DFT results

HSE06@PBE gives GeO2 [Pccn] a calculated E_g (direct) of 5.162 eV. Experiment gives GeO2 (rutile, P42/mnm) a band gap of 4.68 eV.